Simulation summary

Li2AgSO4F (P-42m) | DFT-PBEsol (remark: doubtful: the cell and its end members may not have kept one structure) | energy of mixing from Ag3SO4F and Li3SO4F in the P-43m structure 39.55 meV/atom